Simulation summary

With DFT-PBEsol, we obtain for B4FeMnRe2 in Pm, #6 a bulk modulus B0 of 329 GPa.

With HSE06+D3(BJ), we obtain for InGeTe3 in R-3 a bulk modulus B0 of 34 GPa.

Calculations on AgRh2Zn3 in Cmmm, #65 with SevenNet-l3i5 (machine-learned potential) yield a bulk modulus B0 of 142 GPa.

Calculations on AgAuNi2 in P2/m, #10 with DFT-PBEsol yield a bulk modulus B0 of 177 GPa.

With PET-OMat-S (machine-learned potential), we obtain for CsSeTl in C2/m, #12 a bulk modulus B0 of 12 GPa.

With MACE-MPA-0 (machine-learned potential), we obtain for Cu2PdSr in R-3m, #166 a bulk modulus B0 of 55 GPa.

With DFT-PBEsol, we obtain for I6PdRa in R-3m, #166 a bulk modulus B0 of 20 GPa.

With PET-OMat-S (machine-learned potential), we obtain for ordered Ga0.2Al0.8N in R3m, #160 a bulk modulus B0 of 186 GPa.

Calculations on Hg2Zn in P-3m1, #164 with DFT-PBEsol yield a bulk modulus B0 of 51 GPa.

Calculations on MnMo2Ti in F-43m, #216 with DFT-PBEsol yield a bulk modulus B0 of 238 GPa.

With DFT-PBEsol, we obtain for GaTiZn2 in P4/mmm, #123 a bulk modulus B0 of 119 GPa.

Calculations on trimagnesium dinitride in P6_3/mmc, #194 with DFT-r2SCAN yield a bulk modulus B0 of 119 GPa.

With DFT-PBEsol, we obtain for AlGaInP3 in Cc, #9 a bulk modulus B0 of 79 GPa.

With DFT-PBEsol, we obtain for Al3Li2Sr in P6/mmm, #191 a bulk modulus B0 of 44 GPa.

With DFT-PBEsol, we obtain for BaCu2P4 in I4/mmm a bulk modulus B0 of 89 GPa.

Calculations on SrMgO2 in P3121 with PBEsol+D3 yield a bulk modulus B0 of 96 GPa.

With DFT-HSE06, we obtain for NiSn2 in Fm-3m, #225 a bulk modulus B0 of 95 GPa.

Calculations on InNaS2 in P-3m1, #164 with DFT-PBEsol yield a bulk modulus B0 of 51 GPa.

With PET-OMat-S (machine-learned potential), we obtain for AsIrTi in P-62m, #189 a bulk modulus B0 of 184 GPa.

With PET-OMat-S (machine-learned potential), we obtain for BaIn5 in P6/mmm, #191 a bulk modulus B0 of 31 GPa.

With PET-OMat-S (machine-learned potential), we obtain for Mg2InSc3Cu6 in Immm a bulk modulus B0 of 83 GPa.

Calculations on NbW3 in P4/mmm, #123 with MACE-MPA-0 (machine-learned potential) yield a bulk modulus B0 of 322 GPa.

Calculations on Al2Hf2Mo3Ta in C2, #5 with DFT-PBEsol yield a bulk modulus B0 of 175 GPa.

Calculations on CuGaSn in Fmmm with DFT-PBEsol yield a bulk modulus B0 of 81 GPa.